Compound & Space group & Case & Theory & Remark & Result \\
\hline
TiTaMo2 & P4mm & (110) surface, 6.7 Å film & r²SCAN+SOC & - & density of states within about 0.2 eV of the Fermi energy 1.196 states/eV per atom \\
Co3Ni2 & R-3m & (10-11) surface, 8.5 Å film & N12 & - & density of states within about 0.2 eV of the Fermi energy 1.282 states/eV per atom; spin polarization near E$_{F}$ -76.20 %; largest atomic spin magnetic moment 1.751 μB \\
Pd$_{4}$AuIn & C2/m, no. 12 & (100) slab, 12.6 Å film & HISS & - & density of states within about 0.2 eV of the Fermi energy 0.241 states/eV per atom \\
CaCu2Al & - & (11-20) film, about 10 Å thick & DFT-r2SCAN & - & density of states within about 0.2 eV of the Fermi energy 0.510 states/eV per atom \\
CoGaGe & P4/nmm, no. 129 & - & DFT (LDA) & - & density of states within about 0.2 eV of the Fermi energy 0.544 states/eV per atom; spin polarization near E$_{F}$ 6.25 %; largest atomic spin magnetic moment 0.421 μB \\
YTi$_{2}$Rh$_{3}$ & P4/mmm, no. 123 & - & DFT-r2SCAN & - & density of states within about 0.2 eV of the Fermi energy 0.592 states/eV per atom \\
ThSe & - & film with its surfaces parallel to the (110) planes, about 10 Å thick, with La for the outermost Th & v2-sregTM & - & density of states within about 0.2 eV of the Fermi energy 0.691 states/eV per atom \\
MgHfZrZn & P4mm & (110) surface, 4.4 Å film & DFT-PBEsol & - & density of states within about 0.2 eV of the Fermi energy 1.137 states/eV per atom \\
Pd2AgGa & - & (110) film, about 8 Å thick, with Cu for the outermost Ag & DFT-r2SCAN & doubtful & density of states within about 0.2 eV of the Fermi energy 0.323 states/eV per atom \\
AuCu & R-3m, no. 166 & - & DFT-PBEsol & - & density of states within about 0.2 eV of the Fermi energy 0.310 states/eV per atom; ⟨v$_{F}$⟩ 11.04 10⁵ m/s \\
HfTa4Nb5 & P4/mmm & (101) surface, 9.7 Å film & HISS & - & density of states within about 0.2 eV of the Fermi energy 0.805 states/eV per atom \\
TaW$_{3}$N$_{4}$ & P-6m2, no. 187 & - & DFT-PBEsol & - & density of states within about 0.2 eV of the Fermi energy 0.417 states/eV per atom; Hill shear modulus 187.5 GPa; Hill-averaged Young's modulus 485.3 GPa; second-order elastic constant C$_{11}$ 665.9 GPa; second-order elastic constant C$_{12}$ 213.6 GPa; second-order elastic constant C$_{13}$ 260.0 GPa \\
NbWMo4 & Cmm2 & (100) surface, 4.7 Å film & DFT-PBEsol & - & density of states within about 0.2 eV of the Fermi energy 1.146 states/eV per atom \\
Ni4Zn & R-3m & - & DFT-PBEsol & - & density of states within about 0.2 eV of the Fermi energy 1.368 states/eV per atom; spin polarization near E$_{F}$ -63.62 %; largest atomic spin magnetic moment 0.627 μB \\
Ti$_{5}$Ru$_{3}$ & P4/mmm, no. 123 & (110) slab, 8.6 Å film & DFT (LDA) & - & density of states within about 0.2 eV of the Fermi energy 0.757 states/eV per atom \\
YNiGe$_{2}$ & Cmcm, no. 63 & - & DFT-HSE06 & - & density of states within about 0.2 eV of the Fermi energy 0.312 states/eV per atom \\
Hf$_{2}$AlSi$_{2}$ & Immm, no. 71 & (100) slab, 7.7 Å film & DFT-HSE06 & - & density of states within about 0.2 eV of the Fermi energy 0.374 states/eV per atom \\
YCu$_{2}$Si$_{2}$ & I4/mmm, no. 139 & - & DFT-r2SCAN & - & density of states within about 0.2 eV of the Fermi energy 0.223 states/eV per atom \\
NbIr$_{2}$Cu & I4/mmm, no. 139 & (100) slab, 5.9 Å film & DFT-HSE06 & - & density of states within about 0.2 eV of the Fermi energy 0.675 states/eV per atom \\
BiSb$_{3}$Te$_{6}$ & Imm2, no. 44 & - & DFT-PBEsol & - & density of states within about 0.2 eV of the Fermi energy 0.660 states/eV per atom \\
TiCuSb & I4/mmm & (001) surface, 20.1 Å film & DFT-HSE06 & - & density of states within about 0.2 eV of the Fermi energy 0.487 states/eV per atom \\
Co$_{3}$PtPd & R3m, no. 160 & (11-20) slab, 6.6 Å film & optPBE-vdW & - & density of states within about 0.2 eV of the Fermi energy 1.131 states/eV per atom; spin polarization near E$_{F}$ -65.53 %; largest atomic spin magnetic moment 1.979 μB \\
Zr$_{4}$NbZn$_{5}$ & P4/mmm, no. 123 & - & HSEsol & - & density of states within about 0.2 eV of the Fermi energy 0.333 states/eV per atom \\
NbNiGe & I4/mmm, no. 139 & (001) slab, 12.9 Å film & HSEsol & - & density of states within about 0.2 eV of the Fermi energy 0.496 states/eV per atom \\
SrTl$_{3}$ & Pm-3m, no. 221 & (111) slab, 11.3 Å film & r²SCAN+SOC & doubtful: the cells may differ in a second way, such as a distortion that only some of them made, so their differences needn't come from the stated change & density of states within about 0.2 eV of the Fermi energy 0.631 states/eV per atom \\
Mg$_{4}$ZrAg$_{5}$ & P4/mmm, no. 123 & (101) slab, 12.4 Å film & AM05 & doubtful & density of states within about 0.2 eV of the Fermi energy 0.462 states/eV per atom \\
Sc$_{4}$Ru$_{3}$Ga & R-3m, no. 166 & (10-10) slab, 6.5 Å film & r²SCAN+SOC & - & density of states within about 0.2 eV of the Fermi energy 0.623 states/eV per atom \\
La$_{2}$YNi & P4mm, no. 99 & (110) slab, 9.8 Å film & SOGGA & doubtful & density of states within about 0.2 eV of the Fermi energy 1.169 states/eV per atom \\
V$_{5}$Ru$_{2}$ & C2/m, no. 12 & - & DFT-PBEsol & - & density of states within about 0.2 eV of the Fermi energy 0.654 states/eV per atom \\
YS & - & film with its surfaces parallel to the (001) planes, about 11 Å thick, with Mn for the outermost Y & DFT-PBEsol & - & density of states within about 0.2 eV of the Fermi energy 0.415 states/eV per atom; spin polarization near E$_{F}$ -74.14 %; largest atomic spin magnetic moment 3.913 μB \\
HfMnIrRh & F-43m, no. 216 & - & DFT-HSE06 & - & density of states within about 0.2 eV of the Fermi energy 0.194 states/eV per atom; spin polarization near E$_{F}$ 80.10 %; largest atomic spin magnetic moment 4.314 μB \\
La4SbSe2S & Imma & (110) surface, 6.1 Å film & DFT-r2SCAN & - & density of states within about 0.2 eV of the Fermi energy 0.439 states/eV per atom \\